Computed values

Formula	Symmetry	Case	Method	Remark	Result
Cu3 Pd4 (111̄) surface	C2/m	-	r²SCAN	-	vacuum work function 4.83 eV
Cu2 Mg1 Si1 Te4	I4̄2m	-	HSE	-	calculated direct gap Eg^dir 1.65 eV
Cd1 In4 P4 S1	R3m	temperature: 300, grain: 20, mass of: Cd, mass: 24.0	Boltzmann equation in r2SCAN+rVV10, with Cd's mass set to 24	-	share of κ_lat due to interband phonon tunnelling at room temperature (r2SCAN, Boltzmann equation, mass substitution on one element) 0.41 %; four-phonon scattering fraction for heat-carrying modes at room temperature from the Boltzmann transport equation with r2SCAN and an altered atomic mass for one element 18.7 %; Λ50 at room temperature (phonon BTE, r2SCAN, mass of one element changed) 258.9 nm; r2SCAN phonon thermal conductivity in the a direction at room temperature from Boltzmann transport theory with one element's mass artificially altered 27.33 W/(m K); r2SCAN lattice thermal conductivity κ_lat in the b direction at room temperature from the Boltzmann transport equation with one element's mass altered 27.33 W/(m K); c-axis lattice thermal conductivity at room temperature from the Boltzmann transport equation in r2SCAN with the atomic mass of one element altered 14.84 W/(m K)
Ni1 O6 V2	P1̄	-	Boltzmann equation in r2SCAN+U+rVV10	without scattering by spins	smallest principal value of the lattice thermal conductivity tensor at room temperature from the Boltzmann transport equation with r²SCAN+U 5.56 W/(m K); lattice thermal conductivity anisotropy κ_max/κ_min at room temperature (r2SCAN+U, BTE) 1.42; directionally averaged lattice thermal conductivity κ_lat at room temperature from r2SCAN+U with van der Waals corrections 6.8 W/(m K)